DFT results

| Formula | Space group | Method | Average Bader volume of La [Å^3] | Average Bader volume of Bi [Å^3] | Average Bader volume of P [Å^3] | Average Bader volume of Te [Å^3] |
|---|---|---|---|---|---|---|
| La4BiPTe2 | P2/m | r2SCAN+rVV10 | 24.3 | 43.8 | 35.0 | 43.5 |